First-principles data

(110)-oriented Pb2Sn4S3Se3 surface [No. 10], slab thickness = 3.6 Å
functional: DFT (r2SCAN)
E_vac − E_VBM: 4.73 eV

WSSe [No. 51], atomically thin sheet, number of layers: 1
functional: r²SCAN+D3(BJ)
cleaving energy: 0.46 J/m^2

Al5PAs4 [No. 44]
functional: DFT (PBEsol)
enthalpy of formation: -0.46 eV atom⁻¹

(100)-oriented CrAs2 surface [No. 36], slab thickness = 9.1 Å
functional: PET-OMat-S (machine-learned potential)
E_surf: 1.21 J/m^2

Nb2IrSi2 [P4/mbm], (100) surface, 12.2 Å film
functional: DFT-LDA
DOS within ~0.2 eV of EF: 0.700 states/eV per atom

(10-10)-oriented CsMnBr3 surface [No. 194], slab thickness = 13.1 Å
functional: hybrid DFT (HSE06)
remark: not the ground state
theoretical band-gap energy: 3.97 eV

ScInGaN3 [No. 9], cadmium-on-scandium substitution (Cd_{Sc}), 1 out of 6
functional: BLYP
remark: doubtful: it includes the strain energy of another functional's geometry
substitution energy: 5.94 eV

(010)-oriented TlCdSb surface [No. 62], slab thickness = 9.9 Å
functional: vdW-DF-C09
E_vac − E_VBM: 4.06 eV